DFT results

Crystal  Space group  System  Functional  Remark  Result
PH2(ad) → PH(ad) + H(ad) on β-Mo2N(001) (Mo/N-terminated)  -  -  rev-vdW-DF2  the saddle is mainly another motion than the bond's breaking  r(P···H) of the scissile bond in the transition structure 1.45 Å; magnitude of the imaginary frequency at the transition state in the rigid-slab approximation 58 cm⁻¹; net Bader charge of the adsorbate at the transition state -0.44 e; ZPE correction to Ea,fwd -0.04 eV
fluorinated α-Al2O3(0001), with 5.1 terminal F and 5.1 bridging F per nm²  -  recoil ejection of F from the surface, 1.37 nm² slab at 0 K, outermost F launched along the outward normal, 1 bond to substrate Al  r2SCAN  -  pre-recoil F–Al bond distance between the kicked species and the surface 1.63 Å; atoms-in-molecules (AIM) charge on the kicked F before the impulse -0.83 e; average QTAIM charge of the Al atoms directly bonded to it before the impulse 2.50 e
gas-phase reaction Zn(acac)2(NH3) → Zn(acac)2 + NH3  -  acac: acetylacetonato  a collision-limit estimate on PBE0-D3(BJ)  not checked against measurements; at the collision or kT/h limit  log10 of the upper-bound first-order rate constant (s⁻¹) in the high-pressure limit at 400 °C 13.1
gaseous TaF4(OtBu)  -  name: (tert-butoxo)tetrafluorotantalum  PBE0-D3(BJ)//ωB97X-D3(BJ)  not checked against measurements  VIE 11.34 eV; adiabatic ionization energy (rearranged cation) 9.52 eV; adiabatic electron affinity (AEA) 0.60 eV; VDE of the anion 1.87 eV
Al4Ca  I4/mmm  stoichiometric crystal  PBEsol + transition-state theory with r2SCAN vibrations  the same calculation in r2SCAN missed its lab check on diffusion in compounds; a lower path may exist  Ea of the formula-unit net-transport diffusivity (not tracer) at 300 °C, ⊥ c 3.30 eV; log10 D of whole formula units (D in cm²/s, net transport, not tracer) at 100 °C, perpendicular to the c axis -42.8; log10 D of whole formula units (D in cm²/s, net transport, not tracer) at 300 °C, perpendicular to the c axis -28.2; log10 D of whole formula units (D in cm²/s, net transport, not tracer) at 400 °C, perpendicular to the c axis -23.8
molybdenum monophosphide  No. 187  free-standing 0.8 nm thick (0001) film, 5 atomic layers thick, Mo-terminated top and bottom, top side covered with 5.5 ordered H adatoms per nm², current in the [11-20] direction at 300 K  PBEsol + non-self-consistent spin-orbit coupling on rescaled r2SCAN geometries  not checked against measurements; functionals differ widely on its moments  width-normalized ballistic conductance 7.64 G₀/nm; ballistic conductance per unit cross-sectional area 0.750 ×10¹⁵ S/m²; ballistic conductance per area normalized to the bulk value 1.20; σ/σ_bulk in the constant relaxation time approximation with τ = τ_bulk 0.443; G_bal/G_bal,clean along the same crystal direction 0.742
atomic O adsorbed on bare cubic TaN(100), distorted  -  coverage of 0.65 nm⁻²  r2SCAN+rVV10  a lower magnetic state wasn't used; distant slab atoms move, so it may depend on the cell's size; the thin slab distorts; the surface is metastable, as it has a lower form; a bond of the surface opens  d_min(O_ads-Ta_surf) 1.94 Å
ferroelectric o-phase (Pca21) Hf0.5Zr0.5O2 (001) layer between two grounded Ti-terminated TiN (111) contacts  -  tFE = 10 cation layers, ordered cations, B1-TiN strained to the FE lattice, abrupt monodomain model, P vs. cubic fluorite  PBEsol with a finer k-mesh on r2SCAN+rVV10 geometries  the same calculation in r2SCAN+rVV10 missed its lab check; includes any change in the interface's bonding  ferroelectric modulation of the electron barrier height (polarisation away from minus towards the electrode) 0.26 eV
clean (2 × 1) Si(001) surface  -  band of the Si-P stretch of PH2 bonded to Si (mixed with the skeletal bend at Si bonded to C, P and two Si; skeletal bend at CH bonded to three Si; one mode per cell) at the reacting site after the step PH3(g) → PH2* + H* (at the two atoms of one dimer (bare Si and bare C)), 2.4 nm² supercell  r2SCAN+rVV10  not checked against measurements; this method's intensities are noisy on Si and Ge, and weak ones by twofold or more; the product may have lower forms; less sure, as it couples to atoms that were held  integrated IR absorption intensity per cell, polarised along the surface normal 6.7 km/mol
(01-12)-oriented InF3 surface  -  ligand transfer F* + SiHCl(CH3)2 → Cl* + SiHF(CH3)2, which hands Cl to a top In atom (originally bonded to 6 F), surface unit cell of 1.17 nm²  r2SCAN+rVV10  -  ZPVE correction to the activation barrier from the adsorbed state -0.02 eV; zero-point contribution to the energy of the transition state above the separated reactants 0.02 eV; ΔZPE_ads (before reaction) 0.04 eV; ZPE(separated products) − ZPE(separated reactants) 0.00 eV
gas-phase dissociative ionization e⁻ + MoOCl(NMe2) → MoO(NMe2) + Cl⁺ + 2 e⁻  -  -  ωB97M-V//ωB97X-D3(BJ)  not checked against measurements; a ground state's spin is unsure  thermochemical reaction threshold ΔE(0 K) 17.47 eV
decomposition CH2N* → CH2* + N* over MnP-structured RhSi (011), Si termination, axes b < a < c  -  -  harmonic transition-state theory on RPBE//rev-vdW-DF2  -  lg(k_fwd/s⁻¹) at 200 °C -11.4; lg(k_fwd/s⁻¹) at 300 °C -7.3; lg(k_fwd/s⁻¹) at 400 °C -4.5; log10 kb (s⁻¹ per site, unit coverages) at 300 °C 3.5
2×1-reconstructed Ge(100) with both atoms of each dimer terminated by one H apiece  -  reaction Ge-H* + Ge2H6 → Ge-GeH3* + GeH4, at a gas pressure of 10 Pa, in a 1.28 nm² simulation cell  transition-state theory on r2SCAN+rVV10  this method missed its lab check on sticking probabilities; a lower path may exist; with estimated vibrations  log10 of the site-normalized net reaction rate in s⁻¹ at 150 °C, with competing channels neglected -21.2; log10 of the site-normalized net reaction rate in s⁻¹ at 250 °C, with competing channels neglected -17.0; log10 of the site-normalized net reaction rate in s⁻¹ at 350 °C, with competing channels neglected -14.2; log10 of the site-normalized net reaction rate in s⁻¹ at 450 °C, with competing channels neglected -12.1
indium monophosphide  -  gold-for-indium substitution, q = -2, without phonon-carrier scattering  PBEsol (partly with r2SCAN force constants) + T-matrix and Boltzmann transport  the same calculation in r2SCAN missed its lab check on dopants that give free carriers; the defect's scattering is probably a little low  300 K lattice thermal conductivity at a defect density of 1E17 cm-3 50.6 W/(m K); κ_lat(300 K) at a defect concentration of 1×10¹⁸ cm⁻³ 46.9 W/(m K); κL at 300 K with 1 × 10¹⁹ defects/cm³ 35.5 W/(m K); κL at 300 K with 1 × 10²⁰ defects/cm³ 19.3 W/(m K); κ_lat(300 K) at a defect concentration of 1×10²¹ cm⁻³ 8.51 W/(m K)
elemental ruthenium  No. 194  S on Ru's site at the top of the slip by 1/3[-12-10] on (10-10)  RPBE on r2SCAN geometries  not checked against measurements; a lower structure may be missing  ΔE_seg (site adjacent to the fault plane, nearest position, negative = segregation favored) -0.834 eV; E_seg at the most stable site near the fault, negative for binding -0.867 eV
an isolated pair of neutral He and Mn atoms  -  lowest electronic state found, classical scattering by the repulsive part of the potential, by centre-of-mass energy  scalar-relativistic ωB97M-V  not checked against measurements  momentum-transfer cross section at 100 eV 1.19 Å²; momentum-transfer cross section at 300 eV 0.563 Å²; momentum-transfer cross section at 1000 eV 0.221 Å²; momentum-transfer cross section at 3000 eV 0.0742 Å²